We ran TM on a (110)-oriented film of In1 Mg1 Pt1 (about 11 Å thick, with Pb for the outermost In) and found that its mean density of states in a window of roughly ±0.2 eV centred on EF is 0.490 states/eV per atom. We ran r2SCAN meta-GGA on a (110)-oriented film of Fe2 V1 W1 (about 8 Å thick, with Mn for the outermost Fe) (remark: doubtful) and found that its mean density of states in a window of roughly ±0.2 eV centred on EF is 1.004 states/eV per atom, its spin polarization near the Fermi level is 5.48 % and its max. atomic spin moment ms is 3.135 μ_B. We ran DFT (PBEsol) on the (100) face of monoclinic Au1 Sb2 Sn4 [C2/m, #12] (5.9 Å film) and found that its mean density of states in a window of roughly ±0.2 eV centred on EF is 0.235 states/eV per atom. We ran DFT (PBEsol) on the (100) surface of Y2InSn2 [P4/mbm] (3.9 Å film) (remark: doubtful) and found that its mean density of states in a window of roughly ±0.2 eV centred on EF is 0.975 states/eV per atom. When the (11-20) face of rhombohedral C2 Si1 W1 [R3m, #160] (4.6 Å film) is calculated with DFT (PBEsol), the mean density of states in a window of roughly ±0.2 eV centred on EF is 0.456 states/eV per atom. We ran DFT (PBEsol) on orthorhombic As2 Ni5 Sn1 [Immm, #71] and found that its mean density of states in a window of roughly ±0.2 eV centred on EF is 0.673 states/eV per atom. When TaW2Mo4 [I4mm] is calculated with vdW-DF2, the mean density of states in a window of roughly ±0.2 eV centred on EF is 0.416 states/eV per atom. We ran r2SCAN meta-GGA on the (110) face of tetragonal Co1 Pt8 [I4/mmm, #139] (11.7 Å film) and found that its mean density of states in a window of roughly ±0.2 eV centred on EF is 1.076 states/eV per atom, its spin polarization near the Fermi level is -10.74 % and its max. atomic spin moment ms is 2.367 μ_B. When the (110) face of half-Heusler HoNiBi (4.5 Å film) is calculated with PBEsol+SOC, the mean density of states in a window of roughly ±0.2 eV centred on EF is 1.545 states/eV per atom, the max. atomic spin moment ms is 3.409 μ_B and the maximum absolute site-resolved orbital moment m_orb is 3.659 μ_B. When a nanosheet of hexagonal Se1 Te1 Zr1 [P63mc, #186] (3 layers) is calculated with rVV10, the mean density of states in a window of roughly ±0.2 eV centred on EF is 0.259 states/eV per atom. We ran HSE06 hybrid DFT on the (100) face of tetragonal Cu1 Pt2 Y1 [I4/mmm, #139] (8.2 Å film) and found that its mean density of states in a window of roughly ±0.2 eV centred on EF is 0.258 states/eV per atom. When the (100) face of tetragonal Ni2 Pt1 Zr2 [P4/mbm, #127] (10.3 Å film) is calculated with DFT (PBEsol), the mean density of states in a window of roughly ±0.2 eV centred on EF is 0.743 states/eV per atom. We ran r2SCAN meta-GGA on the (010) surface of MgY3Ir3Zn2 [Amm2] (12.2 Å film) and found that its mean density of states in a window of roughly ±0.2 eV centred on EF is 0.388 states/eV per atom. When the (100) face of tetragonal Ba2 P1 Sb2 Sc2 [I4/mmm, #139] (12.3 Å film) is calculated with DFT (PBEsol), the mean density of states in a window of roughly ±0.2 eV centred on EF is 0.734 states/eV per atom. We ran DFT (PBEsol) on a (010)-oriented film of Ag1 W5 (about 14 Å thick ({100} on the underlying cubic axes), with Re for the outermost W) and found that its mean density of states in a window of roughly ±0.2 eV centred on EF is 0.916 states/eV per atom. We ran r2SCAN+SOC on tetragonal Au2 Ga1 La1 Zn1 [I-4m2, #119] and found that its mean density of states in a window of roughly ±0.2 eV centred on EF is 0.593 states/eV per atom.